## α-cristobalite SiO2(101) with 4.9 single silanols per nm², reaction Zn-O-H* + SiH(NMe2)3 → Zn-O-SiH(NMe2)2* + HNMe2 (next cycle's ligand exchange; following O-H* + ZnMe2 → O-ZnMe* + CH4 and then O-ZnMe* + H2O → O-Zn(OH)* + CH4; the grafted Zn is bonded to one O and one OH of the surface), 1.63 nm² cell
RPBE//r2SCAN+rVV10 results
remark: r2SCAN+rVV10 missed its lab check on barriers; a higher saddle may lie on the way; other bonds change too; the barrier may be largely the molecule's release from another site; the reference surface relaxed to a lower form
E(TS) − E(adsorbed reactants): 0.27 eV
effective barrier with desorption included (largest climb from any state to a later one along the reaction path): 0.44 eV